First-principles data

When a Zn-on-Ge substitution (ZnGe) in CaPtGeSi₂ (I4mm, No. 107) (sublattice concentration 1/9) is calculated with BLYP, the density of electronic states g(E) within roughly 0.4 eV on either side of the Fermi level is 0.294 states/eV per atom.
When a C-on-N substitution (CN) (site 3 of 5) in HfZrTi₃N₅ (R3m, No. 160) (with 20% carbon) is calculated with r2SCAN+SOC, the density of electronic states g(E) within roughly 0.4 eV on either side of the Fermi level is 0.347 states/eV per atom.
We ran HSE06 on a neutral H interstitial in PdAu (C2/m) (36-atom cell) (remark: doubtful: the average over energy may be far from the value at the Fermi level itself, and can even change the other way) and found that its density of electronic states g(E) within roughly 0.4 eV on either side of the Fermi level is 0.400 states/eV per atom.
We ran BLYP on a Ni-on-Pt substitution (NiPt) in PtAu₂ (I4/mmm, No. 139) (sublattice concentration 1/9) and found that its density of electronic states g(E) within roughly 0.4 eV on either side of the Fermi level is 0.548 states/eV per atom.
When La₂AgSi₂ (C2/m, No. 12) is calculated with r2SCAN, the density of electronic states g(E) within roughly 0.4 eV on either side of the Fermi level is 0.605 states/eV per atom.
We ran BEEF-vdW on neutral Pd on the Mg site (PdMg) (8-fold site) in Mg₃ZrPd₄ (P4/mmm, No. 123) (32-site supercell) and found that its density of electronic states g(E) within roughly 0.4 eV on either side of the Fermi level is 0.558 states/eV per atom.
When neutral C at an interstitial site (Cᵢ) in HfAs (R3m, No. 160) (28-site supercell) is calculated with HSE06, the density of electronic states g(E) within roughly 0.4 eV on either side of the Fermi level is 0.207 states/eV per atom.
When SrMgPdSi2 (I-4m2) is calculated with LDA, the density of electronic states g(E) within roughly 0.4 eV on either side of the Fermi level is 0.353 states/eV per atom.